Computed values

We ran HSE06-D3//r2SCAN+rVV10 on SnCl4 adsorbed on fluorinated α-Al2O3(0001), with 15.3 bridging F per nm² (coverage 0.73 per nm², intact) (remark: not checked against measurements) and found that its adsorption energy (negative if bound) is -0.51 eV.
We ran RPBE-D3//r2SCAN+rVV10 on H2Se adsorbed on amorphous SiO2 with 4.1 OH per nm² (coverage 0.69 per nm², intact) (remark: the same calculation in r2SCAN+rVV10 missed its lab check; one small patch, and a learned potential made the glass; the surface is metastable, as it has a lower form) and found that its adsorption energy (negative if bound) is -0.50 eV.